formula	space group	case	theory	remark	result
Zn16Be16Te31Se	Imm2	-	HSEsol	-	calculated E_g (with SOC) 2.12 eV; crystallographic density D_x 5.50 g cm⁻³; energy above the lowest-energy combination of other phases 28 meV/atom
LaO₆Sr₅	C2/m	(101̄) surface	r2SCAN	on (10−1), next to O and Sr	E_a(H₂(g) dissociative adsorption, r2SCAN) 0.44 eV; H₂ dissociated-state energy with the fragments next to each other (r2SCAN meta-GGA) 0.40 eV; r²SCAN transition state energy for dissociative chemisorption of H₂ 0.44 eV
Y3VO6	R-3	-	r2SCAN+U	-	OH adsorption free energy -0.52 eV
BiLa₄Pb₂	I4̄2d	(103) surface	r2SCAN+rVV10	-	surface energy σ 0.98 J/m2